Computed values

amorphous form of AlOF, ligand transfer F* + NbCl5 → Cl* + NbFCl4, which hands Cl to a top Al atom (originally bonded to 4 F and 2 O), periodic surface cell, 1.39 nm² in area by r2SCAN+rVV10 (remark: one site of one small amorphous model; the starting site has a lower form) → length of the new Cl-Al bond in the product 2.60 Å
MgZn7Se8 (F-43m), As on Zn's site, an ordered alloy, on the 4b site with 4 Se neighbours at a mean 2.47 Å by DD-RSH-CAM → emission width at 300 K (hole capture at charge 0) 0.50 eV
pristine Cu(100), C atom (in C5H5Mg; bonded to H, 2 C and Mg; one of 5 alike) of reacted MgCp2 (split into C5H5Mg (on Cu) and C5H5 (on Cu)), adsorbed at an areal density of 0.99/nm² by r2SCAN on r2SCAN+rVV10 geometries (remark: other products may be lower) → Bader charge of C (ground state) -0.27 e
amorphous In-Zn oxide (In:Zn = 2:1), H atom (neighbours In at 2.01 Å (which has 3 O), In at 2.04 Å (5 O); nearest O at 2.52 and 2.62 Å) at an O vacancy holding one H (charge -1; as H on metal; the missing O was bonded to 4 In; nearest metals In at 1.7 Å, In at 2.4 Å, In at 2.5 Å, In at 2.5 Å and Zn at 2.8 Å) by LAK on r2SCAN geometries (remark: such values missed their lab check, which had only other elements; a learned potential made the glass; it may ionize in a larger cell; metals trap two of the electrons, and in HSE06 such forms are almost never as stable as charge +1; includes a lasting rearrangement of the glass) → quadrupole coupling C_Q of ²H 0.034 MHz, field-gradient asymmetry η 0.29
amorphous Ga-Zn mixed oxide with a molar Ga-to-Zn ratio of 1:2, Ga atom (bonded to 4 O; 3.62 Å from the defect) at an O vacancy holding one H (charge -1; as H on metal; the missing O was bonded to 1 Ga and 3 Zn; nearest metals Ga at 1.7 Å, Zn at 1.9 Å, Zn at 2.1 Å, Zn at 2.3 Å and Ga at 3.5 Å) by LAK on r2SCAN geometries (remark: such values missed their lab check; a learned potential made the glass; metals trap two of the electrons, and in HSE06 such forms are almost never as stable as charge +1) → quadrupole coupling C_Q of ⁷¹Ga 14.0 MHz
rocksalt-structured GaN with 4.17% of its cation sites taken by Zn and 4.17% by Ge, unstressed, disorder represented by a single Ga44Zn2Ge2N48 quasirandom cell by r2SCAN+rVV10 → effective coordination number of Ga 6.0, mean bond length of Ga 2.104 Å, effective coordination number of Ge 6.0, mean bond length of Ge 2.034 Å, effective coordination number of Zn 6.0, mean bond length of Zn 2.185 Å
amorphous In-Ga-Zn oxide (In:Ga:Zn = 3:2:1), O atom (bonded to 1 In, 2 Ga and 1 Zn; 2.44 Å from the defect) at interstitial H (charge -1; as a hydroxyl; nearest metals Ga at 2.4 Å, In at 2.8 Å, Zn at 2.9 Å, Zn at 3.0 Å and Ga at 3.6 Å) by r²SCAN (remark: such values missed their lab check; a learned potential made the glass; it may ionize in a larger cell; metals trap two of the electrons, and in HSE06 such forms are almost never as stable as charge +1; includes a lasting rearrangement of the glass) → quadrupole coupling C_Q of ¹⁷O 2.33 MHz, field-gradient asymmetry η 0.79
a free-standing (001) film of 6 cation layers cut from antipolar orthorhombic (Pbca) HfO2, indexed on a 10.0 × 5.2 × 5.0 Å cell, bare, doped with 2 Y for Hf and 1 O vacancy per 52 Å² cell, dopants in the second cation layer by r2SCAN on r2SCAN+rVV10 geometries (remark: the same calculation in r2SCAN+rVV10 missed its lab check; includes a lasting rearrangement of the host; includes a move of the O vacancy to the surface; includes a rearrangement of a face with the dopants in the middle) → segregation energy from the film's middle (negative if favorable) -0.360 eV per Y
surface reaction Si3H8(a) → SiH3SiHSiH3(a) + H(a) on the Si termination of Mo3Si(110) in the presence of 8.9 preadsorbed Si atoms per nm², slab area 1.35 × 10⁻¹⁴ cm² per cell by RPBE//rev-vdW-DF2 (remark: the barrier may be too low, as DFT didn't follow the whole path; it binds differently on the clean surface) → energy of the transition state less that on the clean surface, both relative to the gas 1.41 eV
the aqueous equilibrium [Ge(C2H4NO2)2(OH)2] + H2O ⇌ [Ge(C2H4NO2)2(OH)3]⁻ + H⁺, ligand, in any protonation state: glycinate by ωB97M-V/SMD//B3LYP-D4 with no outer waters and a literature proton hydration energy (remark: this method missed its lab check; the method's mean absolute error on like measurements is 4.1 log units) → pKa at 25 °C 11.7, standard Gibbs energy of reaction at 25 °C 66.6 kJ/mol
bilayer of a-ZrO2 on top of a-SiO2, Si atom (bonded to 3 O at 1.54 to 1.56 Å; 2.2 Å from the defect's centre; 3.6 Å into the amorphous SiO2 from the interface) at an O vacancy (charge +2; 3.1 Å into the amorphous SiO2 from the interface) in a stack by PBEsol ΔSCF on HSE06 geometries (remark: atoms' shifts narrowly missed their lab check; one small model of the interface; a final state kept from drawing electrons into an empty level; the frozen core made Si's shifts 12% too large in test molecules) → core-level Si 2p binding-energy shift (relative to the same atom without the defect) 1.74 eV, initial-state part of the Si 2p shift (relative to the same atom without the defect) 1.86 eV, final-state (screening) part of the Si 2p shift (relative to the same atom without the defect) -0.12 eV
polar o-HfO2 co-doped on the cation sublattice with Ca (3.12%) and Ta (6.25%), at zero stress, single quasirandom Hf29Ta2CaO64 supercell without domain walls, tensor axes: 1 long axis, 3 along P (P = 0 in fluorite) by GGA-PBEsol (remark: not checked against measurements) → elastic constant C11 380 GPa, elastic constant C22 390 GPa, elastic constant C33 379 GPa, elastic constant C23 129 GPa, elastic constant C13 116 GPa, elastic constant C12 149 GPa
polar o-Hf0.5Zr0.5O2 co-doped on the cation sublattice with La (9.38%) and V (9.38%), at zero stress, single quasirandom Hf13Zr13La3V3O64 supercell without domain walls, tensor axes: 1 long axis, 3 along P (P = 0 in fluorite) by r2SCAN+rVV10 (remark: not checked against measurements; the polar phase is strongly distorted; uncertain, as one strain is very soft) → piezoelectric constant d31 -28.9 pm/V, piezoelectric constant d32 -1.6 pm/V, piezoelectric constant d15 -26.8 pm/V, piezoelectric constant d24 13.7 pm/V
(Ba, Hf) co-substituted perovskite CaTiO3 (1 Ba on Ca sites and 1 Hf on Ti sites per 8 formula units), SQS, no configurational averaging, zero stress, space group: P1 by r2SCAN+rVV10 (remark: not checked against measurements) → calculated band gap 2.9 eV
wet-etch step in which aqueous HF2⁻ breaks the Sn-O bond of the SnO2 cluster model Sn(OH)2F-OSn(OH)3, with 3 extra explicit water molecules and 1 M etchant, route where the new group first attaches to the metal by LC-ωPBE-D3(BJ)/SMD//B3LYP-D4 (remark: this method missed its lab check; includes the metal's uptake of water; the metal may hold too few waters; forms with a further bridge, which can be much lower, were left out) → Gibbs energy of the reactant complex relative to the separated reactants (25 °C) -99.8 kJ/mol, Gibbs energy of the first transition state relative to the separated reactants (Sn-F forms and H transfer, 25 °C) -81.5 kJ/mol, Gibbs energy of the first intermediate relative to the separated reactants (with the bond whole and a new group other than water on the metal, 25 °C) -129.0 kJ/mol, Gibbs energy of the second transition state relative to the separated reactants (Sn-F forms and H transfer, 25 °C) -88.1 kJ/mol, Gibbs energy of the second intermediate relative to the separated reactants (with the bond whole and a new group other than water on the metal, 25 °C) -166.9 kJ/mol, Gibbs energy of the third transition state relative to the separated reactants (Sn-O forms and Sn-O breaks, 25 °C) -80.8 kJ/mol
clean (111)-oriented Cu2O surface, surface Cu atom (bonded to 2 H and O, and to C of the adsorbate; 0.6 Å below the adsorbate-free surface's top heavy atom) beside reacted ZnEt2 (split into C2H5Zn (on Cu and O) and C2H5O (with O from the slab, with no bond to the surface)), adsorbed at an areal density of 0.81/nm² by HSE06 ΔSCF on r2SCAN+rVV10 geometries (remark: its lab check passed, but had no case like this; another termination may be more stable; the surface is metastable, as it has a lower form; includes a rearrangement of the slab; its calibration, in a metal, may not carry over; other products may be lower; less sure for a transition metal in a compound) → core-level Cu 2p3/2 binding energy (from the vacuum level of the adsorbate-free surface, calibrated to one measured line) 938.16 eV
a-InGaZnO4 (6.9 OH/nm²), reaction O-H* + Zr(NMe2)4 → O-Zr(NMe2)3* + HNMe2 (first ligand exchange), simulation box cross-sectional area: 1.16 nm2 by rev-vdW-DF2//r2SCAN+rVV10 (remark: r2SCAN+rVV10 missed its lab check on barriers; no saddle was found; one patch of a glass that a learned potential made; the barrier from the intact adsorbed state is unknown; the path ends above the lowest product, and the step's own rise may be far lower) → overall barrier (largest rise from any state to a later one, desorption included) 1.01 eV
rearranged form of amorphous HfO2 with F, then modified (added HF: 1.7 per nm²), recoil ejection of HfF from the surface, kick along the outward normal to the group HfF as a whole, which has 4 Hf-F and 1 Hf-O bonds to the surface and whose Hf lies 1.84 Å below the highest atom, 1.19 nm² cell at 0 K, one trajectory after a recoil of 12.23 eV, the departing fragment being the kicked atoms with any ligands that hung on them, less any that have broken away by r2SCAN molecular dynamics (remark: may be off, as the trajectory didn't conserve energy well; a learned potential made the glass) → kinetic energy of the departing fragment along the normal (at 191.8 fs) 1.15 eV, kinetic energy of the departing fragment along the normal (at 250.3 fs) 0.75 eV, kinetic energy of the departing fragment along the normal (at 305.8 fs) 1.02 eV, kinetic energy of the departing fragment along the normal (at 368.8 fs) 0.39 eV
amorphous In-Zn oxide (In:Zn = 1:3), O atom (bonded to 1 In and 3 Zn; 2.81 Å from the defect) at an O vacancy holding one H (charge -1; as H on metal; the missing O was bonded to 2 In and 2 Zn; nearest metals Zn at 1.9 Å, In at 1.9 Å, Zn at 2.1 Å, In at 2.4 Å and Zn at 2.7 Å) by LAK on r2SCAN geometries (remark: such values missed their lab check; a learned potential made the glass; it may ionize in a larger cell; metals trap two of the electrons, and in HSE06 such forms are almost never as stable as charge +1) → quadrupole coupling C_Q of ¹⁷O 2.81 MHz
cubic CoSi2 (Fm-3m, cubic), off-center O on the Co site by RPBE (remark: not checked against measurements) → formation energy relative to that of O's most stable site (extreme Co-rich limit, where a native defect costs no energy) 0.24 eV
diffusion of the interstitial N along the (114)[1-10] symmetric tilt grain boundary in C11b WSi2 by GGA-PBEsol (remark: not checked against measurements) → migration barrier (along [1-10]) 1.66 eV, migration barrier (along [22-1]) 1.66 eV, migration barrier in the easiest direction minus the bulk's 0.80 eV, migration barrier in the easiest direction minus the bulk's, plus the segregation energy -1.44 eV
product complex for the gas-phase ligand-exchange reaction Ta(CH3O)5 + SiH2Cl2 → Ta(CH3O)4Cl + SiH2ClOCH3, S = 0 by PBE0-D3(BJ)//ωB97X-D3(BJ) (remark: not checked against measurements) → enthalpy at 298 K relative to the separated reactants -115.8 kJ/mol
cubic C (Fd-3m, cubic), substitutional beryllium atom, charge +1, spin 3/2, about Td symmetry, nucleus: C with 3 C at 1.51 Å and 1 Be at 1.70 Å, 1.7 Å from the atom with the most spin, mean of 4 alike by HSE → principal ¹³C hyperfine value (smallest in size) 4.21 MHz, principal ¹³C hyperfine value (middle in size) 4.21 MHz, principal ¹³C hyperfine value (largest in size) 40.2 MHz, core-polarization part of the isotropic ¹³C hyperfine coupling -14.2 MHz
aqueous HO2⁻ etch step that breaks the Si-O bond of the SiO2 model cluster Si(OSiH3)2(OH)-OH but not the etchant's O-O bond, 3 additional explicit H₂O, etchant at 1 mol L⁻¹, associative reaction path by ωB97M-V/SMD//B3LYP-D4 (remark: this method missed its lab check) → gas-phase electronic part of the Gibbs energy barrier at 25 °C 79.6 kJ/mol, continuum solvation part of the Gibbs energy barrier at 25 °C -6.0 kJ/mol, zero-point part of the Gibbs energy barrier at 25 °C -6.3 kJ/mol, thermal enthalpy part of the Gibbs energy barrier at 25 °C 0.9 kJ/mol, entropic (-TΔS) part of the Gibbs energy barrier at 25 °C -1.5 kJ/mol
trigonal V2N (P-31m, trigonal), migration of the beryllium interstitial by r²SCAN (remark: not checked against measurements) → migration barrier (within the (001) plane) 1.79 eV, migration barrier (in all three dimensions) 2.16 eV, solution energy at the highest saddle (against bulk Be) 4.47 eV
cubic InAs (F-43m, cubic), compressed along the [111] axis, cell otherwise free to relax by GGA-PBEsol (remark: not checked against measurements; in r2SCAN an instability sets in before the peak) → ideal compressive strength (first peak of the true stress) 11.7 GPa, engineering compressive strain at the peak stress 20 %
reaction MoO2(acac)2* → MoO2(CH3C(O)CC(CH3)O)(acac)* + H* on Mo(110) precovered with 4.6 NH per nm², 1.75 nm² cell, acac: acetylacetonate by r2SCAN+rVV10//rev-vdW-DF2 (remark: the same calculation in rev-vdW-DF2 missed its lab check on clean surfaces' barriers) → activation barrier from the adsorbed reactant 0.70 eV, energy of the transition state relative to the gas-phase reactant -5.45 eV, energy of the transition state less that on the clean surface, both relative to the gas 0.54 eV
an O vacancy with added H near the interface of amorphous Al2O3 on amorphous SiO2, 2.1 Å into the amorphous Al2O3 from interface 1 by HSE (remark: one site in one model; shallow levels aren't counted; the passivant doesn't stay bonded at the defect; the defect moves or rebonds away from this site; includes a wider rearrangement of the stack; its depth differs with its charge) → stable charge with the Fermi level at the VBM of amorphous Al2O3 3 e, stable charge with the Fermi level at the CBM of amorphous Al2O3 -1 e
wurtzite AlN (P63mc), Mg on Al's site next to Y on Al's site, charge +1, spin 1, about C1 symmetry, nucleus: N with 2 Al at 1.88 to 1.91 Å, 1 Mg at 2.10 Å and 1 Y at 2.19 Å, with the most spin by r2SCAN on HSE06 geometries → quadrupole coupling eQVzz/h of ¹⁴N 4.24 MHz, net spin on the atom (in its Voronoi cell) 0.661 electrons
amorphous In-Ga mixed oxide with a molar In-to-Ga ratio of 1:5, O atom (bonded to 1 In and 2 Ga; 3.49 Å from the defect) at interstitial H (charge +1; as a hydroxyl; nearest metals Ga at 2.4 Å, Ga at 2.5 Å, Ga at 2.7 Å, Ga at 2.7 Å and In at 3.5 Å) by r²SCAN (remark: such values missed their lab check; a learned potential made the glass; includes a lasting rearrangement of the glass) → quadrupole coupling C_Q of ¹⁷O 4.81 MHz, field-gradient asymmetry η 0.47
the reactant complex of the gas-phase protolysis RuClF4 + HCl → RuCl2F3 + HF, quartet by ωB97X-D3(BJ) → entropy at 298 K and 1 bar relative to the separated reactants -121.8 J/(mol K), total Hirshfeld charge on the first reactant's atoms -0.23 e, net spin population on the first reactant's atoms 3.00
α-cristobalite SiO2(101) with 4.9 single silanols per nm², reaction Ta-O-H* + SiCl4 → Ta-O-SiCl3* + HCl (next cycle's ligand exchange; following O-H* + TaCl5 → O-TaCl4* + HCl and then O-TaCl4* + H2O → O-TaCl3(OH)* + HCl and then O-TaCl3(OH)* + H2O → O-TaCl2(OH)2* + HCl and then O-TaCl2(OH)2* + H2O → O-TaCl(OH)3* + HCl and then O-TaCl(OH)3* + H2O → O-Ta(OH)4* + HCl; the grafted Ta is bonded to one O and one OH of the surface), 1.63 nm² cell by r2SCAN+rVV10 → zero-point correction to the activation barrier (from the adsorbed state) -0.01 eV, zero-point correction to the transition-state energy (relative to the separated reactants) 0.01 eV, zero-point correction to the adsorption energy before reaction 0.02 eV, zero-point correction to the reaction energy (from the separated reactants to the separated products) -0.11 eV